With DFT-r2SCAN, we obtain for Ba<sub>2</sub>MgPt<sub>2</sub> [Ibam] a real part of the dielectric function at 633 nm of 4.2 and an imaginary dielectric function ε<sub>2</sub>(633 nm) of 10.
With DFT-r2SCAN, we obtain for Ag<sub>4</sub>Au<sub>3</sub>Sn<sub>2</sub> [C2/m] a real part of the dielectric function at 633 nm of -19 and an imaginary dielectric function ε<sub>2</sub>(633 nm) of 14.
With DFT-r2SCAN, we obtain for ScMgRh<sub>4</sub>Ga<sub>2</sub> [P4/mmm] a real part of the dielectric function at 633 nm of 4.0 and an imaginary dielectric function ε<sub>2</sub>(633 nm) of 20.
Calculations on TiRuRhSb [I-4m2] with DFT-r2SCAN yield a real part of the dielectric function at 633 nm of 20 and an imaginary dielectric function ε<sub>2</sub>(633 nm) of 25.